Within PET-MAD-S 1.6+D3(BJ) (machine-learned potential), ordered Ga0.5Al0.5Sb0.25As0.75 (Amm2) (remark: without LO-TO splitting) is found to have a highest zone-center phonon of 376 cm-1. Within SevenNet-0 (machine-learned potential), VZrCN (R3m) is found to have a formation energy of -0.97 eV/atom. ScBi2GaO6 (R3) was studied in revPBE, where its calculated smallest direct gap equals 3.209 eV. Within DFT (PBE), a sheet of ordered InSe0.75S0.25 is found to have a calculated smallest direct gap of 1.528 eV. Sr2RhO2S2 (Imm2) (+3% biaxial strain in (001), no Poisson relaxation) was studied in DFT (PBE), where its density of states within about 0.2 eV of the Fermi level equals 0.551 states/eV per atom, its spin polarisation near the Fermi level equals -58.32 %, its largest spin moment on one atom equals 0.453 μB, its energy relative to the unstrained cell equals 18.01 meV/atom and its mean in-plane stress, positive in tension equals 4.769 GPa. Within PET-OMat-S (machine-learned potential), HfSi3O8 (P2) (biaxially strained by +0.75% in the (001) plane) is found to have a volume of 9.0 Å³/atom. Within rev-vdW-DF2, ruthenium tetroxide (C2/c) (at 2 GPa) is found to have a calculated smallest direct gap of 2.291 eV. MnPTe3 (C2/m) was studied in rev-vdW-DF2, where its formation energy equals 0.00 eV/atom.